Computed values

crystal, symmetry, case, functional, remark, result
Cu2O, Pn-3m, "Zn on Cu's site next to a vacancy of Cu, charge 0", DFT (r2SCAN), such values missed their lab check, average change in oxygen 1s binding energy from its perfect-crystal value for 4 atoms 2.0 Å from the defect center (initial-state approximation) -0.25 eV
wurtzite Zn0.67Mg0.33O with La on 4.17% of the cation sites and compensating vacancies on 2.08% of the cation sites, -, "stress-free, one quasi-random Zn29Mg16La2O48 cell", DFT (PBEsol), not checked against measurements, c-axis longitudinal acoustic velocity with piezoelectric stiffening 6.23 km/s
reaction Rh(hfac)(CO)2(g) + 3/4 Al(CH3)3(g) → Rh(s) + 3/4 Al(hfac)(CH3)2(g) + 1/2 CF3CHO(g) + 1/2 C2H4(g) + 2 CO(g), -, hfac: hexafluoroacetylacetonate, r2SCAN+rVV10//rev-vdW-DF2, "this method missed its lab check, putting depositions too far uphill", "electronic energy change of the reaction, ΔE 0.46 eV; Gibbs free energy of reaction at 200 °C and 1 bar partial pressure of each gas -1.01 eV; Gibbs free energy of reaction at 300 °C and 1 bar partial pressure of each gas -1.29 eV; Gibbs free energy of reaction at 400 °C and 1 bar partial pressure of each gas -1.57 eV"
"aqueous conversion of [Bi(C3H4N2)2(H2O)6]³⁺ (distorted dodecahedral, singlet, ligand bound by 2 ring N, protonated at ring N ×2) to [Bi(C3H4N2)2(H2O)5]³⁺ (pentagonal bipyramidal, singlet, ligand bound by 2 ring N, protonated at ring N ×2)", -, "balanced by liquid water; ligand, in any protonation state: pyrazole", PBE0-D3(BJ)/SMD//B3LYP-D4 with no outer waters, not checked against measurements, ΔG⦵ at 25 °C -8.6 kJ/mol
CuAu-type InGaAs₂, -, "Be substitutional on Ga (Be_Ga), ordered phase of the alloy, minimum-energy defect configuration at each q", DD-r2SCAN, not checked against measurements, "relaxation volume (charge state -1, electron reservoir at the VBM) -13.6 Å3; relaxation volume in charge state -1 with the Fermi level at the conduction band minimum -29.5 Å3; strain derivative of the defect formation energy, dE_f/dε, for biaxial tension in the (001) plane, q = -1, EF at the VBM 93 meV/%; slope of defect formation energy vs. tensile strain, uniaxial stress loading along tetragonal [100], charge -1, Fermi level at VBM 46 meV/%"
"phosphorus-substituted AlN in the layered hexagonal structure held planar, with 2.08% of anion sites occupied by P", -, fully relaxed Al₄₈PN₄₇ supercell, r2SCAN+rVV10, -, V/N_cation 19.74 Å3; unit-cell c/a ratio 1.264
zinc-blende InP, F-43m, "Os on In's site, charge +1, atom: P with 1 Os at 2.27 Å and 3 In at 2.64 Å, 2.3 Å from the defect", PBEsol ΔSCF on r2SCAN geometries, "such values missed their lab check, which had only other elements; one k-point can split like atoms by about 0.3 eV", P 2p core-level shift relative to the perfect crystal 0.59 eV
splitting of surface-bound SiH into hydrogen and silicon adatoms on the (0001) face of ruthenium precovered with 11.8 fluorine atoms per square nanometer, -, simulation cell of 1.02 nm² in the surface plane, r2SCAN+rVV10//rev-vdW-DF2, "the same calculation in rev-vdW-DF2 missed its lab check on clean surfaces' barriers; only an estimate, as no saddle converged", reverse reaction barrier with respect to separately adsorbed products 0.18 eV
NbC, "Fm3̄m, No. 225", Zr substitutional on Nb (Zr_Nb), DFT (r2SCAN), not checked against measurements, solution energy of Zr relative to bulk Zr and bulk Nb -0.78 eV
amorphous In-Ga oxide (In:Ga = 1:1), -, "O atom (bonded to 1 In and 2 Ga; 3.33 Å from the defect) at an O vacancy (charge 0; the missing O was bonded to 2 In and 1 Ga; nearest metals Ga at 1.6 Å, In at 2.0 Å, In at 2.3 Å, In at 3.6 Å and In at 3.7 Å)", DFT (r2SCAN), such values missed their lab check; a learned potential made the glass, ¹⁷O quadrupolar coupling constant C_Q 6.01 MHz; ηQ 0.29
single Cs atom on free-standing ML 1T-TiS₂ with a top-bottom S vacancy pair at the shortest possible separation, -, -, rev-vdW-DF2 on r2SCAN+rVV10 geometries, not checked against measurements; the empty opening is metastable; assumes that the spin changes freely, through-plane migration barrier across the sheet from the landing site 3.10 eV
bare Ni(111), -, "N atom (in NH2; bonded to 2 H, and to 2 Ni of the surface; one of 2 alike) of the adsorbed product of the step N2H4 → NH2* + NH2* (N2H4 dissociates at its N-N bond), coverage 1.20 per nm²", RPBE ΔSCF on r2SCAN+rVV10 geometries, the product may have lower forms, N 1s core-level binding energy relative to EF (calibrated against one experimental peak) 397.88 eV
monoclinic ZrO2, P21/c, "Au on Zr's site, charge 0, spin 1/2, about C1 symmetry, nucleus: Au with 4 O at 1.94 to 2.01 Å, part of the defect, 3.03 Å from the atom with the most spin", hybrid DFT (HSE06), transition-metal guests' couplings missed their lab check; this charge is never the stable one, "A(¹⁹⁷Au) principal value (smallest in magnitude) 0.49 MHz; intermediate-magnitude principal value of the ¹⁹⁷Au hyperfine tensor 0.79 MHz; A(¹⁹⁷Au) principal value (largest in magnitude) 1.98 MHz; ¹⁹⁷Au isotropic hyperfine constant, core-polarization contribution -1.68 MHz"
isolated Co adatom on Al(111) whose top layer contains Mn at a fraction of 1/4, -, -, DFT (PBEsol), "not checked against measurements; the adatom is metastable, as it's lower once it enters or rearranges the surface; a lower route may have been missed; the adatom is partly embedded, or the surface buckles under it; functionals disagree on its spin; the added element's arrangement is assumed", lowest hopping diffusion barrier 1.821 eV
Si–Si bond rupture in aqueous medium with NH₂O⁻ as the etching species (silicon represented by the cluster SiF₃–SiH₃), -, "with 3 extra explicit water molecules and 1 M etchant, via an associative route", ωB97M-V/C-PCM//B3LYP-D4, this method missed its lab check, Gibbs free energy barrier at 25 °C (largest rise from the reactants or any preceding minimum) 44.9 kJ/mol; log10 of the reaction rate per bond in 1/s from the Eyring equation at 25 °C with 1 M etchant 4.9
OH-terminated m-HfO₂(001) (7.6 bridging OH nm⁻²), -, "C atom (in C2H5Zn; bonded to 3 H and C) of the adsorbed product of the step O-H* + ZnEt2 → O-ZnEt* + C2H6, adsorbed at a surface density of 0.95 × 10¹⁴ per cm²", r2SCAN ΔSCF on r2SCAN+rVV10 geometries, "its lab check passed, but had no case like this; the product may have lower forms", "C 1s binding energy (referenced to the vacuum level of the adsorbate-free surface, calibrated to one measured line) 289.36 eV"
hydrogen-covered germanium (001)-2×1 surface with its in-plane lattice parameter changed by −1.5%, -, "reaction H* + H* → H2(g) (recombinative desorption) at neighbouring atoms of two dimers in one row (Ge-H and Ge-H), 2.48 nm² slab cell", HSE06-D3(BJ)//r2SCAN+rVV10 with a ωB97M-V cluster correction, r2SCAN+rVV10 missed its lab check on barriers, overall kinetic barrier for reaction and desorption (largest cumulative climb between any state and a later one) 1.79 eV
SiC, "F4̄3m, No. 216", "interstitial sodium at the 90° Shockley partial with an silicon core, Burgers vector 1/6⟨112⟩, line along ⟨110⟩, glide plane (111), core structure: glide set, with the double-period reconstruction, one defect per 12.3 Å of line", DFT (r2SCAN), -, shortest interatomic distance from Na in the bulk crystal (charge state +1) 1.99 Å; Löwdin atomic charge on Na in the bulk (q = +1) 0.80 e
otherwise clean InAs(110) surface, -, "reaction H2(g) + CH3* → H* + CH4(g) (exchange with a surface group; the molecule's H atom bonds to the surface group's C atom, and the rest of the molecule stays on the surface) at a surface In atom, H bonded to a neighbouring As, A = 1.57 nm² per cell", HSE06-D3(BJ)//r2SCAN+rVV10, not checked against measurements, activation barrier relative to the adsorbed state 1.35 eV; saddle-point energy relative to the separated reactants 1.23 eV; backward barrier from the adsorbed products 1.59 eV; overall kinetic barrier for reaction and desorption (largest cumulative climb between any state and a later one) 1.35 eV
SiH₂Cl₂* → SiHCl₂* + H* on Si-terminated PtSi(011) (b < a < c) with 15.8 Si nm⁻² preadsorbed, -, simulation cell of 1.58 nm² in the surface plane, r2SCAN+rVV10//rev-vdW-DF2, "the same calculation in rev-vdW-DF2 missed its lab check on clean surfaces' barriers; the surface itself rearranges; the layer rearranges into a higher form than its reference, and a lower one may exist; the layer rearranges into a lower form than its reference; an adsorbed state may be short-lived; the search may have missed a lower arrangement of the layer", reverse reaction barrier with respect to separately adsorbed products 1.62 eV
antiparallel bilayer of GaSe-type InS sliding from AbbA BaaB to AbbA CbbC stacking, -, "stacking listed bottom to top, anions in uppercase", DFT-LDA, not checked against measurements; the LDA lacks long-range dispersion, interlayer binding energy (in AbbA CbbC stacking) 9.55 meV/Å²
substrate-free film of 10 cation planes cut parallel to (110) from a halite-type ZnO crystal (Fm-3m), -, "(2×2) cell, 3 HF(ads)/51 Å² on each side", r2SCAN+rVV10, not checked against measurements, "interlayer relaxation between cation layers 1 and 2 relative to the bulk (numbered from the surface, averaged over both faces) 13.2 %; interlayer relaxation between cation layers 2 and 3 relative to the bulk (numbered from the surface, averaged over both faces) -4.4 %; interlayer relaxation between cation layers 3 and 4 relative to the bulk (numbered from the surface, averaged over both faces) 2.5 %; interlayer relaxation between cation layers 4 and 5 relative to the bulk (numbered from the surface, averaged over both faces) -1.6 %; interlayer relaxation between cation layers 5 and 6 relative to the bulk (numbered from the surface, averaged over both faces) 1.3 %"
Si vacancy plus 4 H atoms near the interface of Si₄O₅N₂ on an Si(001) substrate, -, 1.0 Å from interface 1 on the Si side, DFT (r2SCAN), one site in one model; this method missed its lab check, "Si–H bond length in charge state 0 1.483 Å; harmonic Si-H stretch wavenumber, charge state 0 2213 1/cm; anharmonic Si-H stretch LVM frequency, charge state 0 2148 1/cm; harmonic Si-D stretching-mode wavenumber in the 0 charge state 1593 1/cm; anharmonic fundamental Si–²H stretch wavenumber, charge state 0 1559 1/cm"
perovskite SrZrO3 with 1 Sr for Zr and 1 O vacancy in 8 formula units, -, "lowest arrangement found, stress-free, space group P1", r2SCAN+rVV10, not checked against measurements, VBM O fraction 0.89; VBM Sr fraction 0.06; Sr-projected weight of the conduction band edge 0.49; O-projected weight of the conduction band edge 0.28; Zr-projected weight of the conduction band edge 0.23